First-principles data

formula, symmetry, system, functional, remark, result
HF attack on an InCl2(H2O)-NH2 cluster representing InN with In–N bond rupture in aqueous medium, -, "3 further explicit waters, etchant at 1 mol/L, a path on which the metal first binds the new group", ωB97M-V/SMD//B3LYP-D4, "this method missed its lab check; the metal has fewer neighbors than in many solids, so may react far more easily than its film; the metal may hold too few waters; ωB97M-V's barriers on metals are below measured ones", ΔG‡ component at 25 °C from the electronic energy in vacuum 43.6 kJ mol⁻¹; implicit solvation contribution to the free energy barrier at 25 °C 19.9 kJ mol⁻¹; zero-point energy contribution to the Gibbs free energy of activation at 25 °C -3.6 kJ mol⁻¹; thermal enthalpy component of the free energy barrier at 25 °C -1.2 kJ mol⁻¹; entropic contribution (−TΔS‡) to the Gibbs free energy of activation at 25 °C 2.1 kJ mol⁻¹
clean Ru(0001) surface, -, "surface Ru atom (bonded to 9 Ru, and to S of the adsorbate; level with the adsorbate-free surface's top heavy atom; one of 2 alike) beside intact adsorbed HexSH, coverage 0.99 per nm²", r2SCAN ΔSCF on r2SCAN+rVV10 geometries, "its lab check passed, but had no case like this; at best metastable, as a reacted form is lower", "E_B(Ru 3d5/2) (E_F = 0, calibrated to one experimental line) 279.75 eV; XPS chemical shift of Ru 3d5/2 from the substrate component -0.25 eV; initial-state contribution to the substrate-referenced ruthenium 3d5/2 binding-energy shift -0.25 eV; final-state component of the Ru 3d5/2 CLS (referenced to the substrate line) 0.00 eV"
"P21/c HfO2 co-doped with 12.5% La and 6.25% Ce on the cation sublattice, charge-compensated by vacancies on 3.12% of O sites", -, "stress-free, one quasi-random Hf26La4Ce2O62 cell", HSE06 hybrid DFT, not checked against measurements, mean optical dielectric constant 4.29
fluorinated α-phase Al2O3(0001) with 15.3 F per square nanometre, -, "ligand transfer F* + SiCl3(CH3) → Cl* + SiFCl2(CH3), which hands Cl to a top Al atom (originally bonded to 3 O and 3 F), 1.37 nm² cell", rev-vdW-DF2//r2SCAN+rVV10, not checked against measurements; a surface atom is also pulled from its site; the product has a lower form, reaction energy from the separated reactants to the separated products 2.04 eV; desorption energy (E_des) of the gas-phase product 0.51 eV
"H-saturated Ge(100)-(2×1) dimer surface, one H per dimer atom", -, "reaction Ge-H* + BCl3 → Ge-BCl2* + HCl (ligand exchange on a hydrogen-ended surface), 1.28 nm² cell", r2SCAN+rVV10, -, "ZPE contribution to the surface reaction barrier E_a, referenced to the adsorbed reactant -0.07 eV; ΔZPE of the transition state relative to the separated reactants -0.06 eV; ZPE shift of the initial-state adsorption energy (before reaction) 0.01 eV; change in zero-point energy from the separated reactants to the separated products -0.04 eV"
water-induced In–P bond scission in aqueous In(OH)2(H2O)-PH2 (a molecular model of InP), -, "4 further explicit waters, in pure water, hydrolysis", ωB97M-V/SMD//B3LYP-D4, "this method missed its lab check; no saddle was found, so a constrained structure stands in for it; includes the metal's uptake of water; the metal may hold too few waters", "relative free energy of TS2 at 25 °C (In-P cleavage, separated reactants taken as zero) 106.8 kJ mol⁻¹"
Sb_ad on free-standing ML InSe, -, -, rev-vdW-DF2, not checked against measurements, formation energy for q = 0 with μ_Sb = E(bulk Sb) 2.59 eV
AlP, F-43m, "antiphase domain boundary on (110), after sliding sideways from the ideal structure, repeated every 29 Å", HSE06 on r2SCAN geometries, not checked against measurements, calculated bandgap narrowing 0.710 eV; ΔE_VBM (E_VBM minus that of the perfect crystal) 0.640 eV; CBM shift relative to the perfect crystal -0.070 eV; calculated band gap of the unfaulted crystal 2.281 eV
a free-standing (110) film of 12 cation layers cut from rock salt (Fm-3m) MgO, -, bare, r2SCAN+rVV10, not checked against measurements, mean bond distance from surface O to its 4 nearest-neighbor cations 2.05 Å; average Bader charge of 4-fold coordinated surface O -1.64 e
O-deficient orthorhombic Pca2_1 Hf0.75Zr0.25O2 with uncompensated vacancies on 4.69% of the O sites, -, "stress-free, one quasi-random Hf24Zr8O61 cell, uniform polarization reversal with the polar and spacer layers swapping roles", r2SCAN meta-GGA, not checked against measurements; an electronic state is unsure, "reaction energy of polarization switching, E_final − E_initial, without dopant rearrangement 10.4 meV per formula unit; ferroelectric polarization P_s along c, half of the total reversal 2P_s 52.7 μC/cm2"
a-SiO2 (4.1 OH/nm²), -, "reaction [C4H10O2Si]H* + MoCl5 → [C4H10O2Si]MoCl4* + HCl at a full inhibitor layer of butyltrihydroxysilane (bound by Si(nBu)(OH)3 + H* → SiC4H11O2* + H2O; 2.8 per nm²), 1.45 nm² cell", r2SCAN+rVV10, not checked against measurements; one patch of a glass that a learned potential made; the separated products may be too high; the slab has a lower form, reaction energy from the separated reactants to the separated products -0.23 eV
"gaseous Sn(C9H16NS2)2(C4H9)2 (C9H16NS2 has SMILES CCN(C(=S)[S-])C1CCCCC1, C4H9 has SMILES [CH2-]CCC)", -, "from the crystal with space group P-1, 2 formula units per primitive cell, an ordered model of a disordered crystal", rev-vdW-DF2, -, μ 2.75 D; ⟨Sn–S⟩ 2.581 Å; ⟨Sn–C⟩ 2.188 Å
gaseous Al(CH3)2I, -, -, PBE0-D3(BJ), -, center-to-ligand Al-C distance 1.943 Å; center-to-ligand Al-I distance 2.497 Å; Knizia IAO charge on the central Al atom 0.97 e; partial atomic charge of the central Al by Bader partitioning 2.25 e
bare Rh(111), -, "reaction NMe2* → MeN=CH2* + H* (ligand's decomposition on a metal; following HNMe2 → NMe2* + H), 0.99 nm² cell", transition-state theory on r2SCAN+rVV10, r2SCAN+rVV10's magnetism here may be an artefact, "log k (base 10, s⁻¹), 100 °C 8.0; log k (base 10, s⁻¹), 200 °C 9.1; log k (base 10, s⁻¹), 300 °C 9.7; log k (base 10, s⁻¹), 400 °C 10.2"
BP, F-43m, "shear displacement of 1/6[11-2] across the (111) slip plane, in the glide set", PBEsol on r2SCAN geometries, not checked against measurements, "γ_us (normal relaxation only) 2762 mJ/m²; generalized stacking fault energy (GSFE) at the end of the slip path, relaxed only normal to the fault plane 40.7 mJ/m²"
single ruthenium atom adsorbed on the silicon-terminated (210) face of RuSi in the CsCl structure, -, "ideal cut, lowest-energy termination", DFT (PBEsol), the same calculation in r2SCAN missed its lab check on pure metals' adatoms; uses lower magnetic states in which it wasn't relaxed; this ideal face wouldn't be stable in equilibrium, "migration energy barrier in the [001] direction 1.34 eV; diffusion activation energy parallel to [001], including the defect formation energy, for the stoichiometric crystal at 300 °C 2.39 eV"